[HISS] Fe2CoCuN (P4/mmm): largest spin moment on one atom = 2.715 μB